When tetragonal CuRh<sub>6</sub>Mn in P4/mmm is calculated with r²SCAN, the volume is 13.5 Å^3/atom.
We ran r2SCAN+rVV10 on monoclinic NpRb<sub>2</sub>Cl<sub>4</sub>F<sub>2</sub> in C2/m and found that its volume is 26.1 Å^3/atom.
We ran r2SCAN+rVV10 on monoclinic PuIn<sub>3</sub>Sc<sub>2</sub>Te<sub>6</sub> in C2/m and found that its volume is 31.6 Å^3/atom.
We ran r²SCAN on tetragonal Pt<sub>2</sub>PdSc in P4/mmm and found that its volume is 15.7 Å^3/atom.
We ran r2SCAN+rVV10 on monoclinic AuPbCl<sub>6</sub> in C2/m and found that its volume is 26.6 Å^3/atom.
We ran r2SCAN+rVV10 on monoclinic C<sub>13</sub>H<sub>9</sub>BrF<sub>5</sub>N in Pc and found that its volume is 11.3 Å^3/atom.
When LaCu3Te3 in R-3 is calculated with r2SCAN+rVV10, the volume is 24.9 Å^3/atom.
We ran r2SCAN+rVV10 on trigonal C<sub>10</sub>H<sub>8</sub>N<sub>4</sub>S in P3<sub>2</sub>21 and found that its volume is 10.3 Å^3/atom.
We ran r²SCAN on tetragonal Cu<sub>2</sub>Pt<sub>9</sub>Ni in P4/mmm and found that its volume is 14.4 Å^3/atom.
When GaAl2SnSe6 in C2/c is calculated with r2SCAN+rVV10, the volume is 27.3 Å^3/atom.
We ran r2SCAN+rVV10 on K2CePaS4 in P2/m and found that its volume is 27.1 Å^3/atom.
When monoclinic PbSrSiS<sub>4</sub> in P2<sub>1</sub>/m is calculated with r2SCAN+rVV10, the volume is 24.1 Å^3/atom.